Calculated properties

BiLa2Te [Cmme, orthorhombic], (001)-plane biaxial strain: +1.5%; hybrid DFT (HSE06); theoretical bandgap 0.00 eV
La2LuO9Y3 [P3m1, trigonal], under uniaxial strain of -3.6% in the [0001] direction, other dimensions fixed; DFT (r2SCAN); ⟨dNN⟩ 2.299 angstrom; minimum distance from O to its nearest neighbors 2.181 angstrom; distance from O to its farthest first-shell neighbor 3.113 angstrom
C2Sc3 [R-3m, rhombohedral]; MACE-MPA-0 (machine-learned potential); min. optical phonon freq. at Γ (imag. as negative) 114.1 cm-1
Ag5In4Ni [C2/m, monoclinic]; DFT (PBEsol) (remark: without LO-TO splitting); highest phonon wavenumber at q = 0 (without LO–TO splitting) 218 cm-1
Fe5GaAl4 [P4/mmm]; OFR2; density of states N(E) averaged over approximately EF ± 0.2 eV 1.062 states/eV per atom; spin polarisation in the vicinity of the Fermi level -75.25 %; largest on-site spin moment 0.859 μ_B
Au3In2Pd3 [Pmmm, orthorhombic], uniaxially strained by -1% along [001]; DFT (r2SCAN); reflectivity at 589 nm 60.41 %; n at 589 nm 2.367; imaginary refractive index (589 nm) 3.546; n at 193 nm 1.454; imaginary refractive index (193 nm) 1.757
CrIr6Ti [P-6m2, hexagonal]; hybrid DFT (HSE06); C33 694.8 GPa; C44 169.2 GPa; Voigt-Reuss-Hill Poisson ratio ν_VRH 0.263; polycrystalline longitudinal sound velocity 5.737 km/s; polycrystalline transverse sound velocity 3.255 km/s; θD from elastic constants 450.7 K
AgCuTa [P4/nmm, tetragonal]; DFT (r2SCAN); volume per atom 15.7 Å^3/atom